First-principles data

CaHO12P3V2 in P2_1/c / DFT-HSE06 / theoretical Eg^dir: 2.93 eV
S4SiTe4V4 in F-43m / DFT-HSE06 / theoretical Eg^dir: 0.89 eV
C13H17ClN4O4 in P21 / DFT-HSE06 / theoretical Eg^dir: 4.56 eV / theoretical band gap with SOC: 4.38 eV
EuZrF7 in P21 / DFT-HSE06 / theoretical Eg^dir: 5.12 eV
Ag3Br2F in Cmc2_1 / DFT-HSE06 / theoretical Eg^dir: 2.03 eV / theoretical band gap with SOC: 1.61 eV
CsIrO6Te in Imma / DFT-HSE06 / theoretical Eg^dir: 1.36 eV
RbTl2VCl6 in R-3 / DFT-HSE06 / theoretical Eg^dir: 2.89 eV / theoretical band gap with SOC: 2.80 eV
IrAsCl2 in P3m1 / DFT-HSE06 / theoretical Eg^dir: 3.22 eV / theoretical band gap with SOC: 2.73 eV / theoretical Eg^dir (with SOC): 2.87 eV
sodium neptunium plutonium sulfide (Na3Np2PuS6) in C2/m / DFT-HSE06 / theoretical Eg^dir: 1.66 eV
cesium thallium chloride (Cs5TlCl6) in C2/m / DFT-HSE06 / theoretical Eg^dir: 5.68 eV / theoretical band gap with SOC: 5.23 eV / theoretical Eg^dir (with SOC): 5.23 eV
radium cobalt niobium oxide (Ra3CoNb2O9) in P-3m1 / DFT-HSE06 / theoretical Eg^dir: 3.78 eV / theoretical band gap with SOC: 3.64 eV
As2F14K4Sn in P-1 / DFT-HSE06 / theoretical Eg^dir: 6.43 eV / theoretical band gap with SOC: 6.43 eV / theoretical Eg^dir (with SOC): 6.43 eV
tritin tetroxide (Sn3O4) in P4_2/mbc / DFT-HSE06 / theoretical Eg^dir: 2.44 eV / theoretical band gap with SOC: 2.35 eV / theoretical Eg^dir (with SOC): 2.42 eV; vs experimental value: Sn3O4 (phase not stated): optical gap 2.73 eV (microwave-hydrothermal flower-like microspheres)
calcium iron chloride (CaFe2Cl8) in C2/c / DFT-HSE06 / theoretical Eg^dir: 3.63 eV
MgO20P4V4 in P-1 / DFT-HSE06 / theoretical Eg^dir: 1.68 eV
BaAg2VS4 in I222 / DFT-HSE06 / theoretical Eg^dir: 0.42 eV
C10H18Cl2N2O4Zn in C2/c / DFT-HSE06 / theoretical Eg^dir: 6.86 eV / theoretical band gap with SOC: 6.74 eV
lithium scandium bromide (Li2ScBr5) in Cm / DFT-HSE06 / theoretical Eg^dir: 4.75 eV / theoretical band gap with SOC: 4.55 eV
FK5Mo4O14 in C2/c / DFT-HSE06 / theoretical Eg^dir: 5.28 eV / theoretical band gap with SOC: 5.26 eV
Br2Cs2NpSe2 in I4/mmm / r²SCAN+rVV10 / theoretical Eg^dir: 0.63 eV / theoretical band gap with SOC: 0.60 eV
strontium chromium nitride (Sr3CrN3) in Cmcm / DFT-HSE06 / theoretical Eg^dir: 1.52 eV
lead nickel fluoride (PbNi2F6) in P-31m / DFT-HSE06 / theoretical Eg^dir: 5.71 eV / theoretical band gap with SOC: 5.37 eV
KTl2Rh3F12 in R-3m / DFT-HSE06 / theoretical Eg^dir: 3.25 eV / theoretical band gap with SOC: 3.14 eV / theoretical Eg^dir (with SOC): 3.14 eV
LiMnO9P3 in P2_12_12_1 / DFT-HSE06 / theoretical Eg^dir: 5.87 eV